DFT results

| Crystal | Symmetry | System | Functional | Remark | Surface energy [J m⁻²] |
|---|---|---|---|---|---|
| (01-15) rhombohedral LaB₂C surface | No. 166 | - | r2SCAN meta-GGA | - | 1.5 |
| ZrRuB | P-62m | (21-31) surface | r2SCAN meta-GGA | - | 2.9 |
| (112) monoclinic La₂TiVO₆ surface | No. 14 | - | r2SCAN meta-GGA | - | 1.3 |
| (010) orthorhombic V₄₈Ga₁₅BC₁₆ surface | No. 42 | - | r2SCAN meta-GGA | - | 2.5 |
| LiCuZnTe2 | P3m1 | (11-20) surface | r2SCAN meta-GGA | - | 0.3 |
| θ-Ni2Si | P63/mmc | (10-12) surface, no spin | r2SCAN meta-GGA | - | 2.0 |
| Ni5Be4Si2 | Immm | (112) surface, no spin | r2SCAN meta-GGA | - | 2.0 |
| Nb2Ni5Cu | Pmm2 | (001) surface, no spin | r2SCAN meta-GGA | - | 2.2 |
| SmRu2Si2 | P21/m | (103) surface | r2SCAN meta-GGA | - | 1.7 |
| (210) orthorhombic BaCaTi₂O₆ surface | No. 26 | - | r2SCAN meta-GGA | perhaps lowered by a distortion | 1.0 |
| (041) orthorhombic Ni₂PtAl₃ surface | No. 65 | no spin | r2SCAN meta-GGA | - | 1.8 |
| Ni6IrCu | P-6m2 | (0001) surface | r2SCAN meta-GGA | - | 2.1 |